First-principles data

tetragonal MnSnSb$_{2}$ [No. 122]
functional: HSE06+D3
maximum local magnetic moment: 4.40 μ_B
saturation magnetization: 0.00 T
ferromagnetic stabilization energy relative to the lowest competing magnetic order: -44 meV per magnetic atom

tetragonal Tl$_{2}$CdTiTe$_{4}$ [No. 121]
functional: the study of doping limits (r2SCAN+rVV10, against HSE06's band edges)
n-type doping limit below the CBM: 0.21 eV

tetragonal Zr$_{5}$AgHg$_{2}$ [No. 132]
functional: PBEsol
formation energy per atom: -0.2 eV/atom

AsS3 [I213], (111) surface
functional: r2SCAN+rVV10
remark: may be polar
surface formation energy: 0.4 J/m2

monoclinic Sc$_{2}$Mn$_{3}$Co [No. 12]
functional: r2SCAN
formation energy per atom: -0.2 eV/atom

Sc3Ti2Ge3 [Cmcm], (010) surface
functional: r2SCAN
work function φ: 3.5 eV

hexagonal RaTiO$_{3}$ [No. 194], (10$\bar{1}$1) surface plane
functional: r2SCAN+rVV10
remark: may be polar
surface formation energy: 1.5 J/m2

PtTa7Nb7WO40 [Cm], (010) surface
functional: r2SCAN
ionization potential: 7.6 eV

trigonal SnGe$_{8}$ [No. 147], (0001) surface plane
functional: r2SCAN+rVV10
surface formation energy: 1.2 J/m2

tetragonal vanadium dioxide [No. 102]
functional: r2SCAN
crystal density: 4.71 g cm⁻³
formation energy ΔE$_{cp}$ relative to the most competing phases: 9 meV per atom
cohesive energy E$_{c}$: 6.08 eV/atom
electronic density of states at the Fermi level N(E$_{F}$): 0.31 per eV per atom
measured: VO2 (P21/c): cohesive energy = 5.96 eV per atom (heats of formation); VO2 (monoclinic, P21/c): density = 4.65 g/cm³ (X-ray density)

orthorhombic Ta$_{3}$NbSi$_{2}$ [No. 42]
functional: r2SCAN
crystal density: 11.91 g cm⁻³
formation energy ΔE$_{cp}$ relative to the most competing phases: 14 meV per atom
cohesive energy E$_{c}$: 7.22 eV/atom
electronic density of states at the Fermi level N(E$_{F}$): 0.49 per eV per atom

baddeleyite-type hafnium oxide
functional: r2SCAN+rVV10
formation energy per atom: -3.9 eV/atom
measured: formation enthalpy = -1144.7 kJ/mol (monoclinic, 298 K)